Computed values

* hexagonal La2O3, F_O, charge 0, spin 1/2, on the O site with 6 La at a mean 2.73 Å, about C3v symmetry, nucleus: La with 6 O at 2.33 to 2.79 Å and 1 F at 2.79 Å, 3.73 Å from the atom with the most spin, mean of 3 alike: PBEsol on HSE06 geometries (remark: hardly checked against measurements for such a metal; this charge is never the stable one; the defect's images may have set the spin's place; the orbital term is left out, and may be large; the isotropic part lacks core polarization) isotropic ¹³⁹La hyperfine coupling a -4.75 MHz, axial ¹³⁹La hyperfine coupling b (A∥ = a + 2b) 3.01 MHz
* monoclinic HfO2, nearest-neighbor La_Hf–Vac_O pair, charge 0, spin 1/2, on the O site with 3 Hf at a mean 2.08 Å, about C1 symmetry, nucleus: La with 7 O at 2.23 to 3.13 Å, part of the defect, 3.74 Å from the atom with the most spin: DD-PBE0 on HSE06 geometries (remark: hardly checked against measurements for such a metal; the isotropic part lacks core polarization) isotropic ¹³⁹La hyperfine coupling a 391 MHz, axial ¹³⁹La hyperfine coupling b (A∥ = a + 2b) 44.0 MHz